First-principles data

Compound  Space group  Functional  Mean atomic volume [Å^3/atom]
BaSb2F12  P-1  r2SCAN+rVV10  13.9
Pd5B  P2_1/c  r²SCAN  13.8
Li4CrVO6  C2  r2SCAN+U  8.2
RbBa2GaTe4  Pnma  r2SCAN+rVV10  37.8
Li4Al2Ti5Nb4O25  P1  r²SCAN  11.6
TaW2As3  P-6m2  r2SCAN+rVV10  16.4
Cu2Ag6Zn3Si2  Pmma  r²SCAN  15.5
SnGe4Si3  I-42m  r²SCAN  22.9